DFT results

r²SCAN+rVV10 predicts that MnTh2N2 [I4/mmm] (spin-paired calculation) has a volumetric mass density of 8.95 g cm⁻³, a cohesive energy of 5.59 eV atom⁻¹ and a DOS(E_F) of 1.266 per eV per atom.

r2SCAN meta-GGA predicts that Li6Mn5O8 [C2] has a V/N of 10.5 Å3/atom.

r²SCAN+U gives Li3NiF6 [P1] (remark: the magnetic order is undecided) a net magnetic moment μ of 0.10 μ_B/atom.

HSE06 hybrid DFT predicts that zircon-type thorium germanate has a heat of formation of -2.90 eV atom⁻¹.

r²SCAN linear response, Monte Carlo gives FeRh2Zn [Fm-3m] (transition: Curie) a linear-response Curie temperature T_C of 1009 K.

r²SCAN+rVV10 predicts that Hg3Rh2S6 [C2/m] has a volumetric mass density of 7.17 g cm⁻³, a formation energy ΔE_cp relative to the most competing phases of 133 meV atom⁻¹ and a cohesive energy of 3.23 eV atom⁻¹.

r2SCAN meta-GGA predicts that Rb2Ca2O3(O2)5 [Pm] has a heat of formation of -1.06 eV atom⁻¹.

r²SCAN+rVV10 gives mullite-type Bi2Fe4O9 a net magnetic moment μ of 0.00 μ_B/atom.

r2SCAN meta-GGA gives Ti6Hg2B [P-3m1] a heat of formation of -0.20 eV atom⁻¹.

r²SCAN+rVV10 gives Ni6SiSe4 [I4/mmm] (remark: the magnetic order is undecided) a largest atom-resolved magnetic moment of 0.79 μ_B, a μ_0M_s of 0.00 T, a Fermi-level spin polarization magnitude of 0.0 % and a magnetic energy difference ΔE = E_other − E_FM (lowest-energy other order) of -3 meV per magnetic atom.

HSE06 hybrid DFT gives AgSc2S3Cl [P3m1] a calculated E_g (direct) of 1.09 eV.

HSE06 hybrid DFT predicts that Zn2HfTiN4 [Pm] has a calculated E_g (direct) of 2.78 eV, a volumetric mass density of 7.54 g cm⁻³ and a formation energy ΔE_cp relative to the most competing phases of 38 meV atom⁻¹.